Simulation summary

1. rhombohedral Sn10Ga3Zn3Ni8 (R3m): OFR2 V/N 18 Å^3/atom
2. tetragonal SnPt8 (I4/mmm): r2SCAN meta-GGA V/N 16 Å^3/atom
3. monoclinic Al5Cd2LiTe10 (C2): r2SCAN+rVV10 V/N 32 Å^3/atom
4. tetragonal NbLiN2 (I-42d): r2SCAN meta-GGA V/N 13 Å^3/atom
5. triclinic Al12Ag13LaO26 (P-1): r2SCAN meta-GGA V/N 12 Å^3/atom
6. orthorhombic BiYO3 (Ibca), without spin polarization: r2SCAN meta-GGA V/N 16 Å^3/atom
7. Cs2Hf2CP2 (I4/mmm): r2SCAN+rVV10 V/N 26 Å^3/atom
8. Co2TiSi (P63/mmc): r2SCAN meta-GGA V/N 12 Å^3/atom